With r2SCAN, we obtain for Mg₄ZnCdSe₆ in C2/m a transverse elastic wave velocity in the polycrystal of 2.764 km s⁻¹ and a Debye temperature derived from elastic moduli of 333.5 K.
With PET-OMat-S (machine-learned potential), we obtain for Ag₃RhCu₆ in Pm a transverse elastic wave velocity in the polycrystal of 2.079 km s⁻¹ and a Debye temperature derived from elastic moduli of 289.0 K.
With PBEsol, we obtain for ordered Al₀.₅Ga₁.₅S₂Te in Cm a transverse elastic wave velocity in the polycrystal of 2.200 km s⁻¹ and a Debye temperature derived from elastic moduli of 247.1 K.
With r2SCAN, we obtain for Pd₅Ni in P4/mmm a transverse elastic wave velocity in the polycrystal of 2.111 km s⁻¹ and a Debye temperature derived from elastic moduli of 292.2 K.
With PBEsol, we obtain for ScGa₃Al₂ in P3̄m1 a transverse elastic wave velocity in the polycrystal of 2.997 km s⁻¹ and a Debye temperature derived from elastic moduli of 386.0 K.
Calculations on V₂Co₃Al in P4/mmm with PBEsol yield a transverse elastic wave velocity in the polycrystal of 3.510 km s⁻¹ and a Debye temperature derived from elastic moduli of 516.2 K.
Calculations on CuHg₃Al₈ in Pm3̄m with PET-OMat-S (machine-learned potential) yield a transverse elastic wave velocity in the polycrystal of 1.911 km s⁻¹ and a Debye temperature derived from elastic moduli of 237.6 K.
Calculations on ordered LiI₀.₂₅Cl₀.₂₅Br₀.₅ in I4̄ with vdW-DF-cx yield a transverse elastic wave velocity in the polycrystal of 1.351 km s⁻¹ and a Debye temperature derived from elastic moduli of 152.2 K.
With LDA, we obtain for Ca₃PbS₄ in P4/mmm a transverse elastic wave velocity in the polycrystal of 3.135 km s⁻¹ and a Debye temperature derived from elastic moduli of 365.9 K.
With HSE06, we obtain for LaCoZnGa₂ in I4̄m2 a transverse elastic wave velocity in the polycrystal of 2.870 km s⁻¹ and a Debye temperature derived from elastic moduli of 351.2 K.
With PBEsol, we obtain for MgNb₂S₆ in C2/m a transverse elastic wave velocity in the polycrystal of 1.968 km s⁻¹ and a Debye temperature derived from elastic moduli of 223.9 K.
With PET-OMat-S (machine-learned potential), we obtain for PbMgCd₂TeSSe₂ in P1 a transverse elastic wave velocity in the polycrystal of 1.340 km s⁻¹ and a Debye temperature derived from elastic moduli of 142.5 K.
With PBEsol, we obtain for MoSiGe in P3₂12 a transverse elastic wave velocity in the polycrystal of 4.184 km s⁻¹ and a Debye temperature derived from elastic moduli of 571.8 K.
With SevenNet-0 (machine-learned potential), we obtain for Sn3PbO8 in Pm a transverse elastic wave velocity in the polycrystal of 2.405 km s⁻¹ and a Debye temperature derived from elastic moduli of 343.8 K.
With PBEsol, we obtain for IrPtAl₂ in Cmme a transverse elastic wave velocity in the polycrystal of 2.554 km s⁻¹ and a Debye temperature derived from elastic moduli of 352.2 K.
With PET-MAD-S 1.6 (machine-learned potential), we obtain for BaSr₂Pb₃SeS₅ in Cm a transverse elastic wave velocity in the polycrystal of 2.261 km s⁻¹ and a Debye temperature derived from elastic moduli of 244.2 K.
Calculations on Ni₃CuPt₂ in C2/m with SevenNet-0 (machine-learned potential) yield a transverse elastic wave velocity in the polycrystal of 1.870 km s⁻¹ and a Debye temperature derived from elastic moduli of 269.0 K.
With PBEsol, we obtain for Mg₂V₂O₇ in C2/m a transverse elastic wave velocity in the polycrystal of 3.628 km s⁻¹ and a Debye temperature derived from elastic moduli of 528.2 K.
Calculations on CrGaNb2O8 in C2/m with PBEsol yield a transverse elastic wave velocity in the polycrystal of 2.987 km s⁻¹ and a Debye temperature derived from elastic moduli of 427.9 K.
With PBEsol, we obtain for ScWN3 in P21/m a transverse elastic wave velocity in the polycrystal of 2.854 km s⁻¹ and a Debye temperature derived from elastic moduli of 397.6 K.
With PBEsol, we obtain for Cs₂AuAs in Cmcm a transverse elastic wave velocity in the polycrystal of 0.975 km s⁻¹ and a Debye temperature derived from elastic moduli of 99.70 K.
With PBEsol, we obtain for Nb₄V₂CuAu₃ in Amm2 (remark: doubtful: it relaxed to a cell whose proportions differ from the given one's by over 8%) a transverse elastic wave velocity in the polycrystal of 2.114 km s⁻¹ and a Debye temperature derived from elastic moduli of 282.3 K.
With Stillinger-Weber (force field), we obtain for CdZn2HgSe3Te in Cm a transverse elastic wave velocity in the polycrystal of 2.044 km s⁻¹ and a Debye temperature derived from elastic moduli of 227.7 K.
Calculations on ordered BaMgTe₀.₅Se₁.₅ in Pm with SevenNet-l3i5 (machine-learned potential) yield a transverse elastic wave velocity in the polycrystal of 1.842 km s⁻¹ and a Debye temperature derived from elastic moduli of 195.9 K.